Simulation summary

Formula  System  Functional  Remark  Result
monoclinic ZrO2  W_Zr, net spin moment: 1 μB for charge +1, 2 μB for charge 0  r²SCAN  such barriers missed their lab check, and real ones can be far lower  Marcus capture barrier (electron capture at charge +1) 0.05 eV
H2O2 + SiH(OH)2(GeH3) → H2O + SiH(OH)2(OGeH3) (in water)  pure water as a continuum only, non-dissociated solutes at 1 mol/L  PBE0-D3(BJ)/SMD//B3LYP-D4  checked against only a few measurements  Gibbs energy of reaction at 25 °C -453.6 kJ/mol
free pair of neutral gold and mercury atoms  lowest-lying state found, central collision (b = 0), energy in the centre-of-mass frame  scalar-relativistic ωB97M-V  not checked against measurements  distance of closest approach (at 1000 eV) 0.798 Å; distance of closest approach (at 3000 eV) 0.599 Å
wurtzite AlN with In on 4.17% of the cation sites  stress-free, one quasi-random Al46In2N48 cell  r²SCAN+rVV10  this method missed its lab check  optical permittivity perpendicular to c 4.29; optical permittivity along c 4.48
cubic zinc-blende AlN with 16.7% of the cations substituted by Mg and 16.7% by Hf  fully relaxed Al32Mg8Hf8N48 supercell, one special quasi-random structure  r²SCAN+rVV10  not checked against measurements  lattice constant a 4.512 Å
hydroxylated m-HfO2(-111) with terminal and bridging OH coverages of 2.3 and 2.3 nm⁻²  surface Hf atom (bonded to 6 O, and to O of the adsorbate; 1.6 Å below the adsorbate-free surface's top heavy atom; one of 2 alike) beside intact adsorbed Si(nPr)(OMe)3, adsorbate coverage of 0.76 per nm²  r²SCAN+rVV10  -  shortest bond length Hf-O 2.01 Å; longest bond length Hf-O 2.30 Å; bond length Hf-O (to the adsorbate) 2.14 Å
cubic In2O3  V_In, charge -2, spin 1/2, on the In site with 6 O at a mean 2.19 Å, about C1 symmetry, nucleus: In with 6 O at 2.13 to 2.23 Å, 4.71 Å from the atom with the most spin  DD-PBE0 on HSE06 geometries  this charge is never the stable one; the isotropic part lacks core polarization  isotropic ¹¹⁵In hyperfine coupling a -19.4 MHz; axial ¹¹⁵In hyperfine coupling b (A∥ = a + 2b) 1.03 MHz
GeH4 on Ru(0001) with every fcc hollow filled by H  associative (non-dissociative) adsorption at 0.99 nm⁻²  vdW-DF2  not checked against measurements  adsorption energy (negative if bound) -0.20 eV